DFT results

At the rev-vdW-DF2 level, the elementary step (CH3)2NNH2* ⟶ CH3N(CH2)NH2* + H* on a Ru(0001) surface precovered with 2,4-dimethylpentadienyl (C7H11) at 1.3 nm⁻² (1.59 nm² cell, dmpd: 2,4-dimethylpentadienyl) shows a C-H distance in the transition state (breaking bond) of 1.45 Å, a magnitude of the transition state's imaginary frequency (rigid slab) of 970 cm-1, a net Bader charge on the adsorbate in the transition state of -0.04 e and a zero-point correction to the forward barrier of -0.15 eV.